Calculated properties

r2SCAN+rVV10 gives AcLaS₄ [Cm] a distance between nearest sulfur atoms of 2.12 Å, a shortest La–S bond length of 2.86 Å and a shortest Ac–S bond length of 2.93 Å.
r2SCAN+rVV10 gives BiMn4Se8 [R-3m] a shortest Mn–Se bond length of 2.52 Å and a shortest Bi–Se bond length of 2.87 Å.
DFT-r2SCAN gives CuPt₃Y₂Si₄ [P4̄m2] a shortest Pt–Si bond length of 2.40 Å, a shortest Cu–Si bond length of 2.44 Å and a shortest Y–Si bond length of 3.13 Å.
DFT-r2SCAN gives Hf2IrCu [P21/m] a shortest Hf–Ir bond length of 2.70 Å and a shortest Hf–Cu bond length of 2.73 Å.
r2SCAN+rVV10 gives Pb₃CaS₄ [Cmmm] a shortest Ca–S bond length of 2.87 Å and a shortest Pb–S bond length of 2.94 Å.
DFT-r2SCAN gives HoVO4 [I41/a] a shortest V–O bond length of 1.72 Å and a shortest Ho–O bond length of 2.33 Å.
DFT-r2SCAN predicts that CuLa₂N₂F₂ [I4/mmm] has a shortest Cu–N bond length of 2.00 Å, a shortest La–N bond length of 2.57 Å and a shortest La–F bond length of 2.59 Å.
DFT-r2SCAN gives Pd₆TaTi [P4/mmm] a distance between nearest palladium atoms of 2.76 Å, a shortest Ta–Pd bond length of 2.76 Å and a shortest Ti–Pd bond length of 2.78 Å.
DFT-r2SCAN gives CoFe₂Ti₃ [P3̄m1] a shortest Ti–Fe bond length of 2.55 Å and a shortest Ti–Co bond length of 2.58 Å.
DFT-r2SCAN predicts that GaInNb₆ [R3̄] has a distance between nearest niobium atoms of 2.55 Å, a shortest Nb–Ga bond length of 2.86 Å and a shortest Nb–In bond length of 2.93 Å.
DFT-r2SCAN predicts that AlGa₂La₆ [Immm] has a distance between nearest gallium atoms of 2.59 Å, a shortest La–Ga bond length of 3.10 Å and a shortest La–Al bond length of 3.29 Å.
DFT-r2SCAN predicts that Pt₅TaMg₄ [P4/mmm] has a shortest Mg–Pt bond length of 2.72 Å and a shortest Ta–Pt bond length of 2.80 Å.